First-principles data

Q: What does PBEsol on r2SCAN+rVV10 geometries give for a (001) superlattice of rock-salt MgO and ZnO (1 and 1 cation planes in turn, stress-free, space group P4/mmm, pseudocubic axes a ≤ b) (remark: this method missed its lab check)?
A: The optical permittivity along a is 4.24, the optical permittivity along b is 4.24 and the optical permittivity along c is 4.25.

Q: What does r2SCAN+rVV10 give for calcium-doped ZrO2 in the polar Pca2_1 phase, Ca on 6.25% of cation sites with compensating V_O on 3.12% of O sites (ε_biax = 0%, (001) film, one Zr30Ca2O62 SQS, monodomain, axes: 1 long, 3 along P (P = 0 in fluorite)) (remark: not checked against measurements; the polar phase is strongly distorted)?
A: The piezoelectric constant e33 is 0.19 C/m², the piezoelectric constant e31 is 0.83 C/m², the piezoelectric constant e32 is -0.96 C/m², the piezoelectric constant e15 is 0.16 C/m² and the piezoelectric constant e24 is 0.80 C/m².

Q: What does HSE06 on r2SCAN geometries give for a Zn atom (bonded to 4 O; 3.51 Å from the defect) at an O vacancy with one H 2.2 Å away (charge -1; as H on metal; the missing O was bonded to 2 Ga and 1 Zn; the metals nearest to the vacant site are Ga at 1.6 Å, Ga at 1.6 Å, Zn at 2.1 Å, Ga at 3.2 Å and Zn at 3.4 Å) in non-crystalline InGaZnO4 formed by cooling at 3 kelvin per picosecond (remark: such values missed their lab check; a learned potential made the glass; metals trap two of the electrons, and in HSE06 such forms are almost never as stable as charge +1)?
A: The quadrupole coupling C_Q of ⁶⁷Zn is -22.3 MHz.

Task: estimate the HSE06 ΔSCF on r2SCAN+rVV10 geometries result for a surface O atom (bonded to 2 Hf, and to Cl of the adsorbate; 0.1 Å above the adsorbate-free surface's top heavy atom) beside intact adsorbed Cl2 on bare monoclinic HfO2(001) (coverage 0.95 per nm²) (remark: its lab check passed, but had no case like this; the surface is metastable, as it has a lower form; partly dissociated, with a bond stretched by over 18%; at best metastable, as a reacted form is lower; a bond of the surface opens).
Answer: core-level O 1s binding energy (from the vacuum level of the adsorbate-free surface, calibrated to one measured line) 536.78 eV and core-level O 1s binding-energy shift (relative to the substrate's own line) 0.74 eV

Q: What does r2SCAN+rVV10 give for the reaction Si-O + H2 → Si-H + H-O of one molecule with one Si-O bond in normal-density SiO2 continuous random network generated by bond switching (transition state of the reaction at one 1.62 Å bond chosen for a low-energy saddle point, where the Si under attack has 4 O neighbours and the leaving O has 2 Si, its other bond lying at 122° to this one) (remark: the glass is a bond-switching model; the attacked bond doesn't fully break)?
A: The Bader charge of the attacked Si is 3.21 e, the Bader charge of the leaving O is -1.54 e, the Bader charge of the molecule's attacking H is -0.57 e and the Bader charge of the transferred H is 0.55 e.

Task: estimate the RPBE//rev-vdW-DF2 result for the reaction Ni(iPr-dad)2(g) + Al(C2H5)3(g) → NiAl(s) + 2 iPr-dad(g) + 3/2 C2H4(g) + 3/2 C2H6(g) (iPr-dad: 1,4-diisopropyl-1,4-diazabutadiene) (remark: this method missed its lab check, putting depositions too far uphill).
Answer: electronic reaction energy -1.66 eV, reaction free energy with each gas at 1 bar (200 °C) -4.02 eV, reaction free energy with each gas at 1 bar (300 °C) -4.48 eV and reaction free energy with each gas at 1 bar (400 °C) -4.93 eV

Q: What does r2SCAN on HSE06 geometries give for substitutional yttrium (Y_C) in cubic diamond (carbon) (charge 0, spin 1/2, about Cs symmetry, nucleus: C with 4 C at 1.50 to 1.56 Å, 2.16 Å from the atom with the most spin, mean of 2 alike)?
A: The net spin on the atom (in its Voronoi cell) is 0.009 electrons.

Task: estimate the PBEsol on r2SCAN geometries result for tin diffusion via vacancies in vanadium aluminum carbide in P6_3/mmc (substitutional on the Al site, paired with V_Al) (remark: not checked against measurements; activation energies built on it missed their lab check).
Answer: migration barrier (within the (001) plane) 0.81 eV and top of the highest hop in which the guest moves (above the lowest guest-vacancy pair) 0.62 eV